Q: What does DFT (PBEsol) give for Ni6AuZn5 in P2/m?
A: The electronic density of states near the Fermi level (within about 0.4 eV) is 0.464 states/eV per atom, the Hill shear modulus is 62.32 GPa, the modulus of elasticity (Hill average) is 167.3 GPa, the Poisson's ratio (Hill) is 0.343, the longitudinal sound velocity v$_{l}$ (polycrystalline) is 5.053 km s⁻¹ and the polycrystalline transverse sound velocity is 2.472 km s⁻¹.

Q: What does DFT (PBEsol) give for the point defect Vac$_{Mo}^{×}$ (14-fold site) in Mo$_{3}$Si$_{4}$ in I4/mmm (35 atoms/cell)?
A: The electronic density of states near the Fermi level (within about 0.4 eV) is 0.294 states/eV per atom.